Simulation summary

Formula; Symmetry; Functional; Remark; Energy of mixing from Au3AgIn3Sn and Cu3AgIn3Sn in the Pmm2 structure [meV/atom]
Ag2 Au3 Cu3 In6 Sn2; Fmm2; optB88-vdW; doubtful: it includes the strain energy of another functional's geometry; 13.57